Formula, Space group, Case, Theory, Remark, Surface energy per unit area [J m⁻²], lab value
monoclinic FeVSi2, P2_1, "(100) surface plane, 9.1 Å thick", DFT-LDA, doubtful: it includes the strain energy of another functional's geometry, 2.75, -
bcc elemental iron, Im-3m, "(110) surface plane, 9.9 Å thick", GGA-PBE, doubtful: it includes the strain energy of another functional's geometry, 2.52, "Fe (δ, Im-3m): mean surface energy = 2.08 J/m² (solid at melting point)"
Li3N, P6/mmm, "(10-10) surface, 12.5 Å film", GGA-PBE, doubtful: it includes the strain energy of another functional's geometry, 0.47, -
orthorhombic iron monosulfide, Pnma, "(001) surface plane, 8.4 Å thick", WC, doubtful, 0.91, -
orthorhombic ordered Hf0.25Zr0.75O2, Immm, "(001) surface plane, 3.5 Å thick", MACE-MPA-0 (machine-learned potential), -, 1.59, -
tetragonal niobium monophosphide, I4_1md, "(110) surface plane, 7.0 Å thick", GGA-PBEsol, -, 2.51, -
monoclinic lanthanum orthotantalate, -, "(001) surface plane, 11.5 Å thick", GGA-PBE, doubtful: it includes the strain energy of another functional's geometry, 0.82, -
SnSiO4, C2221, "(110) surface, 15.3 Å film", PW91, doubtful: it includes the strain energy of another functional's geometry, 0.54, -
rhombohedral Li4CaMgSi2, R3m, "(11-20) surface plane, 4.5 Å thick", GGA-PBEsol, -, 0.71, -
Ni, Fm-3m, "(110) surface, 3.7 Å film", MACE-MPA-0 (machine-learned potential), -, 2.40, Ni (Fm-3m): mean surface energy = 2.28 J/m² (crystal-vapor)
CuPt-ordered Ga0.5Al0.5As, -, "(11-20) surface plane, 6.1 Å thick", WC, doubtful: it includes the strain energy of another functional's geometry, 0.82, -
orthorhombic WMo2Si6, C222, "(001) surface plane, 19.7 Å thick", PET-OMat-S+D3(BJ) (machine-learned potential), -, 2.40, -
tetragonal CeRuPO, P4/nmm, "(100) surface plane, 6.0 Å thick", CHGNet 0.3.0 (machine-learned potential), -, 0.89, -
tetragonal TaTiRu2, P4/mmm, "(110) surface plane, 8.8 Å thick", GGA-PBEsol, doubtful: it includes the strain energy of another functional's geometry, 2.55, -
AgAs2, Pnnm, "(001) surface, 6.8 Å film", GGA-PBEsol, doubtful: it includes the strain energy of another functional's geometry, 0.76, -
tetragonal Ti3NbN4, I4/mmm, "(100) surface plane, 10.7 Å thick", PET-OMat-S (machine-learned potential), -, 0.98, -